formula & case & theory & remark & result \\
\hline
low-density a-InGaZnO4 model with ρ = 5.24 g·cm⁻³ & O atom (bonded to 1 In and 2 Ga; 3.25 Å from the defect) at interstitial H (charge +1; as a hydroxyl; nearest metals Ga at 2.3 Å, Zn at 2.6 Å, Zn at 2.8 Å, Ga at 3.3 Å and In at 3.5 Å) & HSE06 on r2SCAN geometries & such values missed their lab check; a learned potential made the glass & nuclear quadrupole coupling constant C_Q of ¹⁷O 4.61 MHz \\
amorphous InGaZnO_x (In/Ga/Zn molar ratio 10/1/1) & O atom (bonded to 4 In at 2.15 to 2.21 Å), defect-free, quenched sample 4 & r2SCAN with semicore states & such values missed their lab check; a learned potential made the glass; the sign means little, as η is near 1 & nuclear quadrupole coupling constant C_Q of ¹⁷O -1.05 MHz \\
amorphous InGaZnO_x (In/Ga/Zn molar ratio 2/1/3) & O atom (bonded to 2 In and 1 Zn at 1.92 to 2.06 Å), defect-free, quenched sample 1 & r2SCAN with semicore states & such values missed their lab check; a learned potential made the glass & nuclear quadrupole coupling constant C_Q of ¹⁷O 5.13 MHz \\
non-crystalline Ga2O3 & O atom (bonded to 3 Ga; 3.46 Å from the defect) at an O vacancy (charge 0; the missing O was bonded to 3 Ga; nearest metals Ga at 1.2 Å, Ga at 1.9 Å, Ga at 2.5 Å, Ga at 3.3 Å and Ga at 3.4 Å) & LAK on r2SCAN geometries & such values missed their lab check; a learned potential made the glass; includes a lasting rearrangement of the glass & nuclear quadrupole coupling constant C_Q of ¹⁷O 5.87 MHz \\
amorphous InGaZnO_x (In/Ga/Zn molar ratio 2/1/2) & O atom (bonded to 1 Ga and 3 Zn; 2.79 Å from the defect) at interstitial H (charge -1; as H on metal; nearest metals Ga at 1.6 Å, Ga at 2.1 Å, Zn at 2.9 Å, Ga at 3.2 Å and Ga at 3.2 Å) & LAK on r2SCAN geometries & such values missed their lab check; a learned potential made the glass; usually not the lowest form at this charge & nuclear quadrupole coupling constant C_Q of ¹⁷O 2.10 MHz \\
amorphous In-Ga-Zn oxide (In:Ga:Zn = 5:1:6) & O atom (bonded to 3 In and 1 Zn at 2.09 to 2.28 Å), defect-free, quenched sample 3 & r2SCAN with semicore states & such values missed their lab check; a learned potential made the glass & nuclear quadrupole coupling constant C_Q of ¹⁷O -1.17 MHz \\
amorphous InGaZnO_x (In/Ga/Zn molar ratio 1/2/1) & O atom (bonded to 2 In, 1 Ga and 1 Zn; 3.40 Å from the defect) at interstitial H (charge -1; as a hydroxyl; nearest metals Ga at 2.3 Å, In at 2.5 Å, Ga at 2.6 Å, In at 2.8 Å and Ga at 2.9 Å) & HSE06 on r2SCAN geometries & such values missed their lab check; a learned potential made the glass; it may ionize in a larger cell; metals trap two of the electrons, and in HSE06 such forms are almost never as stable as charge +1; includes a lasting rearrangement of the glass & nuclear quadrupole coupling constant C_Q of ¹⁷O 1.83 MHz \\
amorphous InGaZnO_x (In/Ga/Zn molar ratio 1/1/4) & O atom (bonded to 3 In and 1 Zn; 2.93 Å from the defect) at interstitial H (charge -1; as H on metal; nearest metals In at 1.8 Å, In at 2.0 Å, Zn at 3.0 Å, Zn at 3.0 Å and Zn at 3.2 Å) & r2SCAN meta-GGA & such values missed their lab check; a learned potential made the glass; usually not the lowest form at this charge; includes a lasting rearrangement of the glass & nuclear quadrupole coupling constant C_Q of ¹⁷O -2.96 MHz; quadrupole asymmetry parameter η 0.56 \\
amorphous In-Ga-Zn oxide (In:Ga:Zn = 2:3:1) & O atom (bonded to 3 Ga at 1.86 to 1.89 Å), defect-free, quenched sample 2 & HSE06 on r2SCAN geometries & such values missed their lab check; a learned potential made the glass & nuclear quadrupole coupling constant C_Q of ¹⁷O 5.16 MHz \\
amorphous InGaZnO_x (In/Ga/Zn molar ratio 1/1/2) & O atom (bonded to 2 In and 2 Zn; 3.86 Å from the defect) at interstitial H (charge -1; as H on metal; nearest metals Zn at 1.7 Å, In at 1.9 Å, Zn at 3.2 Å, Ga at 3.3 Å and Ga at 3.3 Å) & LAK on r2SCAN geometries & such values missed their lab check; a learned potential made the glass; usually not the lowest form at this charge & nuclear quadrupole coupling constant C_Q of ¹⁷O 2.93 MHz \\
indium gallium oxide (amorphous, 1 In per 1 Ga) & O atom (bonded to 2 In and 1 Ga; 3.87 Å from the defect) at interstitial H (charge -1; as a hydroxyl; nearest metals In at 2.6 Å, In at 2.7 Å, Ga at 2.8 Å, In at 2.8 Å and In at 3.0 Å) & LAK on r2SCAN geometries & such values missed their lab check; a learned potential made the glass; the structure isn't a minimum in HSE06; metals trap two of the electrons, and in HSE06 such forms are almost never as stable as charge +1; includes a lasting rearrangement of the glass & nuclear quadrupole coupling constant C_Q of ¹⁷O 4.31 MHz \\
amorphous In-Zn oxide (In:Zn = 1:3) & O atom (bonded to 4 Zn; 3.96 Å from the defect) at an O vacancy (charge 0; the missing O was bonded to 1 In and 3 Zn; nearest metals Zn at 1.6 Å, Zn at 1.8 Å, In at 1.9 Å, Zn at 3.1 Å and Zn at 3.2 Å) & HSE06 on r2SCAN geometries & such values missed their lab check; a learned potential made the glass; it may ionize in a larger cell & nuclear quadrupole coupling constant C_Q of ¹⁷O 2.14 MHz \\
amorphous InGaZnO_x (In/Ga/Zn molar ratio 4/2/3) & O atom (bonded to 3 In and 1 Zn; 3.50 Å from the defect) at interstitial H (charge -1; as H on metal; nearest metals In at 1.8 Å, Zn at 2.3 Å, In at 2.8 Å, Zn at 3.0 Å and Zn at 3.1 Å) & r2SCAN meta-GGA & such values missed their lab check; a learned potential made the glass; usually not the lowest form at this charge; the sign means little, as η is near 1 & nuclear quadrupole coupling constant C_Q of ¹⁷O -2.90 MHz; quadrupole asymmetry parameter η 0.92 \\
indium zinc oxide (amorphous, 1 In per 2 Zn) & O atom (bonded to 1 In and 3 Zn; 3.02 Å from the defect) at interstitial H (charge -1; as H on metal; nearest metals Zn at 1.6 Å, Zn at 1.8 Å, Zn at 2.3 Å, Zn at 3.1 Å and In at 3.3 Å) & LAK on r2SCAN geometries & such values missed their lab check; a learned potential made the glass; usually not the lowest form at this charge; includes a lasting rearrangement of the glass & nuclear quadrupole coupling constant C_Q of ¹⁷O -1.45 MHz \\
amorphous In-Ga-Zn oxide (In:Ga:Zn = 4:1:1) & O atom (bonded to 4 In; 3.88 Å from the defect) at an O vacancy holding one H (charge -1; as H on metal; the missing O was bonded to 3 In and 1 Zn; nearest metals Ga at 1.7 Å, In at 1.7 Å, In at 2.5 Å, In at 2.9 Å and Zn at 3.2 Å) & HSE06 on r2SCAN geometries & such values missed their lab check; a learned potential made the glass; metals trap two of the electrons, and in HSE06 such forms are almost never as stable as charge +1 & nuclear quadrupole coupling constant C_Q of ¹⁷O -2.68 MHz \\
amorphous InGaZnO_x (In/Ga/Zn molar ratio 3/2/1) & O atom (bonded to 3 In and 1 Ga at 1.90 to 2.38 Å), defect-free, quenched sample 2 & HSE06 on r2SCAN geometries & such values missed their lab check; a learned potential made the glass & nuclear quadrupole coupling constant C_Q of ¹⁷O -3.34 MHz \\
amorphous InGaZnO_x (In/Ga/Zn molar ratio 5/1/3) & O atom (bonded to 3 In and 1 Zn; 2.78 Å from the defect) at an O vacancy holding one H (charge +1; as H on metal; the missing O was bonded to 3 In and 1 Zn; nearest metals In at 2.0 Å, In at 2.4 Å, In at 2.5 Å, Zn at 2.9 Å and In at 3.4 Å) & LAK on r2SCAN geometries & such values missed their lab check; a learned potential made the glass; the structure isn't a minimum in HSE06 & nuclear quadrupole coupling constant C_Q of ¹⁷O 3.22 MHz \\
amorphous In-Ga-Zn oxide (In:Ga:Zn = 1:3:6) & O atom (of a hydroxyl; neighbours Zn at 1.93 Å (which has 4 O), Zn at 1.98 Å (4 O); H at 0.980 Å; 0.98 Å from the defect) at interstitial H (charge -1; as a hydroxyl; nearest metals Zn at 2.4 Å, Zn at 2.5 Å, Zn at 2.6 Å, Ga at 2.6 Å and Zn at 3.0 Å) & HSE06 on r2SCAN geometries & such values missed their lab check; a learned potential made the glass; metals trap two of the electrons, and in HSE06 such forms are almost never as stable as charge +1; includes a lasting rearrangement of the glass & nuclear quadrupole coupling constant C_Q of ¹⁷O 6.06 MHz; quadrupole asymmetry parameter η 0.73 \\
amorphous In-Zn oxide (In:Zn = 1:5) & O atom (bonded to 4 Zn; to 1 In and 4 Zn without the defect; 2.95 Å from the defect) at interstitial H (charge -1; as a hydroxyl; nearest metals Zn at 2.3 Å, Zn at 2.4 Å, Zn at 2.4 Å, Zn at 2.5 Å and In at 2.8 Å) & LAK on r2SCAN geometries & such values missed their lab check; a learned potential made the glass; it may ionize in a larger cell; metals trap two of the electrons, and in HSE06 such forms are almost never as stable as charge +1 & nuclear quadrupole coupling constant C_Q of ¹⁷O -1.20 MHz \\
amorphous In-Ga-Zn oxide (In:Ga:Zn = 3:1:1) & O atom (bonded to 2 In, 1 Ga and 1 Zn; 3.44 Å from the defect) at an O vacancy (charge +2; the missing O was bonded to 1 In and 3 Zn; nearest metals Zn at 2.2 Å, Zn at 2.6 Å, In at 2.7 Å, Zn at 2.7 Å and Zn at 3.3 Å) & LAK on r2SCAN geometries & such values missed their lab check; a learned potential made the glass & nuclear quadrupole coupling constant C_Q of ¹⁷O 2.51 MHz \\
amorphous InGaZnO_x (In/Ga/Zn molar ratio 2/2/1) & O atom (bonded to 2 In and 2 Ga; 3.57 Å from the defect) at interstitial H (charge +1; as a hydroxyl; nearest metals Ga at 2.4 Å, In at 2.6 Å, In at 2.7 Å, In at 3.0 Å and Ga at 3.3 Å) & LAK on r2SCAN geometries & such values missed their lab check; a learned potential made the glass; includes a lasting rearrangement of the glass & nuclear quadrupole coupling constant C_Q of ¹⁷O 3.08 MHz \\
gallium zinc oxide (amorphous, 2 Ga per 1 Zn) & O atom (bonded to 2 Ga and 1 Zn at 1.81 to 2.03 Å), defect-free, quenched sample 1 & r2SCAN meta-GGA & such values missed their lab check; a learned potential made the glass & nuclear quadrupole coupling constant C_Q of ¹⁷O 4.16 MHz; quadrupole asymmetry parameter η 0.71 \\
amorphous InGaZnO_x (In/Ga/Zn molar ratio 2/1/1) & O atom (bonded to 1 In, 2 Ga and 1 Zn at 1.90 to 2.27 Å), defect-free, quenched sample 7 & LAK on r2SCAN geometries & such values missed their lab check; a learned potential made the glass & nuclear quadrupole coupling constant C_Q of ¹⁷O 4.06 MHz \\
amorphous In-Ga-Zn oxide (In:Ga:Zn = 3:1:2) & O atom (bonded to 1 In, 1 Ga and 1 Zn at 1.84 to 2.32 Å), defect-free, quenched sample 4 & r2SCAN with semicore states & such values missed their lab check; a learned potential made the glass & nuclear quadrupole coupling constant C_Q of ¹⁷O -3.48 MHz \\